Formula & Space group & Functional & Zero-frequency electronic refractive index & ε$_∞$ & n at 589 nm & Birefringence Δn at long wavelengths & Birefringence at 589 nm & Abbe's number \\
\hline
Hg$_4$SrF$_{10}$ & I4/m & r²SCAN shifted to the HSE06 gap & 1.70 & 2.90 & 1.73 & 0.000 & 0.000 & 34 \\